Simulation summary

At the r²SCAN on r²SCAN+rVV10 geometries level, an O atom (in HO3Ru; bonded to H and Ru, and to Ge of the surface) of reacted RuO4 (split into GeHO3Ru (with GeH from the slab, on Ge) and O (on Ge)) on Ge(100)-(2×1), with one H on each dimer atom (coverage 0.78 per nm²) (remark: other products may be lower; less sure, as electrons probably drifted into a level that the hole pulls down) shows an O Bader charge (core-hole state, incl. hole charge) of -0.81 e and a screening electrons gained by the adsorbate with the core hole (Bader count, which overstates charge transfer) of 0.59.

According to r2SCAN, the La–F complex (La$_{\mathrm{Hf}}$–F$_{\mathrm{O}}$) in monoclinic HfO$_2$ (q = -2, 3-fold coordinated O site, host O–Hf bond lengths 2.04–2.14 Å) has a Bader charge of one O atom 2.9 Å from the defect center (higher value of the 2 types at that distance) of -1.28 e, a q$_{Bader}$(O) for one atom 3.0 Å from the defect center of -1.29 e, a Bader charge on a single O atom at 3.1 Å from the defect centre, the lower of 2 distinct values there of -1.39 e, a Bader charge of one O atom 3.1 Å from the defect center (higher value of the 2 types at that distance) of -1.29 e, a q$_{Bader}$(Hf) for one atom 3.4 Å from the defect center of 2.65 e and a q$_{Bader}$(O) for one atom 3.6 Å from the defect center of -1.35 e.